yttrium hafnate (Y2Hf2O7) [C2/m, monoclinic] | HSE06@PBE | calculated minimum vertical band gap: 6.109 eV
HfSiC2 [R3m, rhombohedral] | HSE06 hybrid DFT | calculated minimum vertical band gap: 2.072 eV